First-principles data

r2SCAN run on monoclinic ZnPtY2 [P2_1/m, #11] finished: density = 8.04 g/cm³, energy relative to competing phases = -2 meV atom⁻¹, cohesive energy Ec = 4.73 eV/atom, electronic DOS g(EF) = 0.74 per eV per atom